According to PBEsol, Nb6CN2 in P-3m1 (-3% biaxial strain in the (0001) plane, other dimensions held) (remark: doubtful: the average over energy may be far from the value at the Fermi level itself, and can even change the other way) has a D(E) averaged from about 0.2 eV below to about 0.2 eV above EF of 0.406 states/eV per atom.

According to MACE-MPA-0 (machine-learned potential), FeCeSi in P4/nmm has a formation energy of -0.61 eV per atom.

At the LDA level, ZrTiN2 in P4/mmm shows a D(E) averaged from about 0.2 eV below to about 0.2 eV above EF of 0.406 states/eV per atom and an avg. Fermi velocity vF of 7.443 10⁵ m/s.

According to PBEsol, Ni6FePt in Cmmm has a theoretical E_gap of 0.00 eV.